Calculated properties

## hexagonal delafossite silver iron oxide, evaluated at temperature T = 300 K
r2SCAN+U results
intragrain lattice thermal conductivity along a for a grain size of 100 nm: 12 W m-1 K-1
phonon thermal conductivity in the b direction inside one 100 nm grain: 12 W m-1 K-1
c-axis κ_ph within one 100 nm crystallite: 14 W m-1 K-1

## rhombohedral magnesium monosulfide (R3m), p-type transport
r2SCAN with spin–orbit coupling results
300 K Seebeck coefficient when doped to 1e+18 carriers per cubic centimeter: 626 uV/K
300 K Seebeck coefficient when doped to 1e+19 carriers per cubic centimeter: 429 uV/K
300 K Seebeck coefficient when doped to 1e+20 carriers per cubic centimeter: 246 uV/K
300 K Seebeck coefficient when doped to 1e+21 carriers per cubic centimeter: 112 uV/K

## orthorhombic NaLi2AsO4 (Pmn2_1), evaluated at temperature T = 600 K
r2SCAN results
phonon thermal conductivity along the a axis: 4.0 W m-1 K-1
κ_L,b: 2.2 W m-1 K-1
lattice thermal conductivity along [001]: 2.6 W m-1 K-1

## triclinic Ba3SrCa2W2O12 (P1), CB electrons
r2SCAN with spin–orbit coupling results
900 K Seebeck coefficient when doped to 1e+18 carriers per cubic centimeter: -739 uV/K
900 K Seebeck coefficient when doped to 1e+19 carriers per cubic centimeter: -540 uV/K
900 K Seebeck coefficient when doped to 1e+20 carriers per cubic centimeter: -343 uV/K
900 K Seebeck coefficient when doped to 1e+21 carriers per cubic centimeter: -150 uV/K

## KInTe2 (I4/mcm), electrons
HSE06 with spin–orbit coupling results
900 K Seebeck coefficient when doped to 1e+18 carriers per cubic centimeter: -565 uV/K
900 K Seebeck coefficient when doped to 1e+19 carriers per cubic centimeter: -372 uV/K
900 K Seebeck coefficient when doped to 1e+20 carriers per cubic centimeter: -213 uV/K
900 K Seebeck coefficient when doped to 1e+21 carriers per cubic centimeter: -94 uV/K

## ErPdIn (P-62m)
r2SCAN results
energy of the highest-frequency phonon mode: 24 meV

## trigonal Pd2ZrO6 (P-31m), evaluated at temperature T = 600 K
r2SCAN results
frequency at 50% cumulative lattice thermal conductivity: 95 cm⁻¹
frequency at 90% cumulative lattice thermal conductivity: 219 cm⁻¹

## MgZn2Se3 (Cc)
r2SCAN results
root-mean-square displacement of magnesium atoms along a at 298 K: 0.117 Å
r.m.s. amplitude of vibration of magnesium parallel to the b axis at 298 K: 0.117 Å
root-mean-square displacement of magnesium along the c axis at 298 K: 0.120 Å
root-mean-square displacement of zinc atoms along a at 298 K: 0.116 Å
r.m.s. amplitude of vibration of zinc parallel to the b axis at 298 K: 0.116 Å
root-mean-square displacement of zinc along the c axis at 298 K: 0.118 Å